Simulation summary

Sr₃PdSn₃Bi₂ (space group P6̄2m, hexagonal)
functional: WC
density of states within about 0.2 eV of the Fermi energy: 0.486 states/eV per atom